Calculated properties

Calculations on Cu_Al in ordered Ga₀.₂₅Al₀.₇₅P (P4̄3m) (an ordered alloy) with r2SCAN with HSE06 band edges + a polaron self-interaction correction (remark: less sure for a partly filled d or f shell; this method missed its lab check) yield a (1-/2-) CTL above the VBM of 1.41 eV and a (1-/2-) CTL below the CBM of 0.90 eV. Calculations on a F_O-Y_Hf pair in HfO₂ (Pca2₁) (in its lowest form at each charge) with r²SCAN (remark: one charge would lose its carrier to a band; not checked against measurements) yield a (1+/0) CTL above the VBM of -0.14 eV, a pressure coefficient of the energy separation from the VBM up to the (+1/0) level of -4 meV/GPa and a rate of change with pressure of EC − ET for the (+1/0) level of 15 meV/GPa. With DD-r2SCAN, we obtain for Al on Si's site next to Ga on Si's site in α-quartz SiO2 (P3221) (in its lowest form at each charge) (remark: the pair may not be bound; not checked against measurements) a (1-/2-) CTL above the VBM of 5.30 eV, a pressure coefficient of the energy separation from the VBM up to the (-1/-2) level of -17 meV/GPa and a rate of change with pressure of EC − ET for the (-1/-2) level of 146 meV/GPa. With HSE06, we obtain for Ta on W's site in free-standing monolayer WS2 (2H) under 2% biaxial tension (remark: such values missed their lab check) a (1+/0) CTL above the VBM of -0.25 eV, a donor ionization energy (1+/0) of 2.12 eV, a charge-state transition energy E(+1/0) on the absolute vacuum scale of -6.27 eV, an acceptor ionization energy (0/1-) of 0.60 eV, a (0/1-) CTL below the CBM of 1.27 eV and a charge-state transition energy E(0/-1) on the absolute vacuum scale of -5.42 eV. With G0W0 from r2SCAN + r2SCAN+rVV10 relaxation energies, we obtain for P_Mg in ordered Mg₀.₇₅Cd₀.₂₅Te (P4̄3m) (an ordered alloy) (remark: spin-orbit coupling matters here, and is left out; the host's gap may be too narrow; not converged with the cell's size; not checked against measurements) a (1+/0) CTL above the VBM of 1.91 eV and an acceptor ionization energy (0/1-) of 2.28 eV. Calculations on an extra Au atom in amorphous HfSiO4 (mean over cells' lowest sites) with PBEsol on r2SCAN geometries (remark: not checked against measurements; a learned potential made the glass) yield a (3+/1+) CTL above the VBM of 0.23 eV and a (1+/1-) CTL above the VBM of 2.36 eV. Calculations on B on S's site in 1T-HfS2 (P-3m1) with r2SCAN+rVV10 with HSE06 band edges (remark: a charge may not be stable) yield a (2-/3-) CTL above the VBM of 1.74 eV and a (2-/3-) CTL below the CBM of 0.11 eV. Calculations on an extra Ta atom in fluorosilicate glass (SiOF) with 7% F (mean over cells' lowest sites) with DD-PBE0 on r2SCAN geometries (remark: not checked against measurements; the glass is a bond-switching model) yield a (2+/1+) CTL above the VBM of 4.88 eV and a (1+/0) CTL above the VBM of 5.76 eV. With r2SCAN with HSE06 band edges, we obtain for interstitial Au in rhombohedral LaAlO3 (R-3c) (remark: a lower state may be missing; spin-orbit coupling matters here, and is left out; less sure for a partly filled d or f shell; r2SCAN misplaces the host's 4f levels; a charge may not be stable; the host's gap may be too narrow) a (2+/1+) CTL above the VBM of 2.19 eV and a (2+/1+) CTL below the CBM of 3.13 eV. With HISS, we obtain for Bi_Y in cubic Y₂O₃ (Ia3̄) (on the Y site with 6 O neighbours at a mean 2.28 Å, net spin 1 μB at charge +1 and 0 μB at charge 0) (remark: one charge is never the lowest (negative U); this method missed its lab check) a (1+/0) CTL above the VBM of 2.15 eV and a donor ionization energy (1+/0) of 4.27 eV. With r²SCAN, we obtain for Zr_C in cubic diamond (C) (net spin 0 μB at charge 0 and 1 μB at charge -1) (remark: this method missed its lab check) an acceptor ionization energy (0/1-) of 4.23 eV and a (0/1-) CTL below the CBM of 0.13 eV. With r2SCAN with HSE06 band edges, we obtain for Ir_Te in alpha-TeO₂ (remark: spin-orbit coupling matters here, and is left out; less sure for a partly filled d or f shell; an unsure finite-size correction; the carriers may be the host's own; a charge may not be stable; the host's gap may be too narrow) a (3-/5-) CTL above the VBM of 3.56 eV and a (3-/5-) CTL below the CBM of 0.60 eV. Calculations on an adatom of Br on free-standing monolayer 2H-MoSe2 with r2SCAN+rVV10 (remark: such values missed their lab check) yield a (1+/0) CTL above the VBM of -0.08 eV, a donor ionization energy (1+/0) of 1.65 eV, a charge-state transition energy E(+1/0) on the absolute vacuum scale of -5.66 eV, an acceptor ionization energy (0/1-) of 0.83 eV, a (0/1-) CTL below the CBM of 0.74 eV and a charge-state transition energy E(0/-1) on the absolute vacuum scale of -4.75 eV. With r²SCAN, we obtain for B on Si's site next to Mg on Si's site in beta-Si3N4 (P63/m) (in its lowest form at each charge) (remark: its two charges lie on unlike sites or axes; not checked against measurements) a (0/2-) CTL above the VBM of 0.38 eV, a pressure coefficient of the energy separation from the VBM up to the (0/-2) level of -5 meV/GPa and a rate of change with pressure of EC − ET for the (0/-2) level of 19 meV/GPa. With HSE06, we obtain for a C_O-Ti_Hf pair in ordered Hf₀.₅Zr₀.₅O₂ (Pc) (an ordered alloy, in its lowest form at each charge) (remark: its two charges lie on unlike sites or axes; not checked against measurements) a (2+/2-) CTL above the VBM of 3.32 eV, a pressure coefficient of the energy separation from the VBM up to the (+2/-2) level of 6 meV/GPa and a rate of change with pressure of EC − ET for the (+2/-2) level of 4 meV/GPa. With r2SCAN with HSE06 band edges + a hydrogenic model with r2SCAN's band mass, we obtain for Sn on Al's site in Ga7AlAs8 (F-43m) (an ordered alloy) (remark: spin-orbit coupling matters here, and is left out; this method missed its lab check) a (1+/0) CTL above the VBM of 1.48 eV and a donor ionization energy (1+/0) of 0.01 eV. Calculations on P on Si's site next to interstitial C in 4H-SiC (P63mc) (in its lowest form at each charge) with r²SCAN (remark: not checked against measurements) yield an acceptor ionization energy (0/1-) of 1.63 eV, a pressure coefficient of the energy separation from the VBM up to the (0/-1) level of 3 meV/GPa and a rate of change with pressure of EC − ET for the (0/-1) level of -1 meV/GPa. Calculations on W_In in ordered In₀.₅Al₀.₅P (P4̄m2) with DD-RSH-CAM (remark: spin-orbit coupling matters here, and is left out; less sure for a partly filled d or f shell; a charge may not be stable) yield a (2+/1+) CTL above the VBM of 0.11 eV and a (2+/1+) CTL below the CBM of 2.26 eV. Calculations on a Ca_Al-Ca_Al pair in alpha-Al₂O₃ (R3̄c) (in its lowest form at each charge) with r²SCAN (remark: the pair may not be bound; not checked against measurements) yield a (1-/2-) CTL above the VBM of 1.24 eV, a pressure coefficient of the energy separation from the VBM up to the (-1/-2) level of 9 meV/GPa and a rate of change with pressure of EC − ET for the (-1/-2) level of 41 meV/GPa. Calculations on an interstitial titanium impurity in amorphous hydrogenated silicon-rich nitride (SiN:H, 13% H) (mean over cells' lowest sites) with DD-PBE0 on r2SCAN geometries (remark: not checked against measurements; the glass is a bond-switching model; the guest binds to a flaw of the glass in some cells; charge or spin leaves the guest in some cells; an electronic state is unsure; inside a band) yield a (4+/3+) CTL above the VBM of -0.58 eV. With HSE06, we obtain for Ge_Zn in ordered Mg₀.₅Zn₀.₅Se (P4̄m2) (an ordered alloy) (remark: a charge may not be stable; the host's gap may be too narrow) a (2+/1+) CTL above the VBM of 1.26 eV, a (2+/1+) CTL below the CBM of 1.68 eV, a (1+/0) CTL above the VBM of 1.48 eV and a donor ionization energy (1+/0) of 1.46 eV. With r2SCAN+rVV10 with HSE06 band edges, we obtain for I on Se's site in monoclinic As2Se3 (P21/c) (on the 4e site with 2 As neighbours at a mean 2.43 Å) (remark: this method missed its lab check) a (1+/0) CTL above the VBM of 1.08 eV and a donor ionization energy (1+/0) of 0.92 eV. With r2SCAN with HSE06 band edges, we obtain for Pt_B in zinc-blende BAs (remark: spin-orbit coupling matters here, and is left out; less sure for a partly filled d or f shell) a (1+/0) CTL above the VBM of 0.64 eV, a donor ionization energy (1+/0) of 1.19 eV, an acceptor ionization energy (0/1-) of 1.29 eV and a (0/1-) CTL below the CBM of 0.54 eV. With r²SCAN, we obtain for an extra Sn atom in porous organosilicate glass (SiCOH) with two methyl groups to three Si (mean over cells' lowest sites) (remark: not checked against measurements; the glass is a bond-switching model) a (2+/1+) CTL above the VBM of 1.61 eV and a (1+/0) CTL above the VBM of 2.89 eV.